wurtzite GaN with Sr on 16.7% of the cation sites and Sn on 16.7% of the cation sites (stress-free, one quasi-random Ga32Sr8Sn8N48 cell) was studied in r²SCAN+rVV10 (remark: not checked against measurements), where its cell parameter a equals 3.360 Å and its unit-cell parameter c equals 5.420 Å.